Crystal & System & Method & Remark & Result \\
\hline
bare, unpassivated (110) NiAl & F atom (bonded to W, and to Al of the surface; F-W 2.07 Å, F-surface Al 1.86 Å; one of 2 alike) of intact adsorbed WF6, at a coverage of 1.08/nm² & PBEsol ΔSCF on r2SCAN+rVV10 geometries & not checked against measurements; partly dissociated, with a bond stretched by over 18%; may be in another magnetic state; at best metastable, as a reacted form is lower & F 1s CLS vs. W-bonded F in gas-phase WF6 (WF of the adsorbate-free surface added) -3.28 eV \\
amorphous InGaZnO4 surface with OH at an areal density of 6.9 nm⁻² & F atom (bonded to Si, and to In of the surface) of intact adsorbed SiF4, at a coverage of 0.86/nm² & r2SCAN ΔSCF on r2SCAN+rVV10 geometries & not checked against measurements; one small patch, and a learned potential made the glass; the surface is metastable, as it has a lower form; a bond of the surface opens & F 1s CLS vs. Si-bonded F in gas-phase SiF4 -4.18 eV; F 1s XPS shift due to initial-state effects, relative to Si-bound F in SiF4 vapor -1.73 eV; F 1s BE shift due to final-state effects, referenced to F bound to Si in SiF4 vapor -2.45 eV \\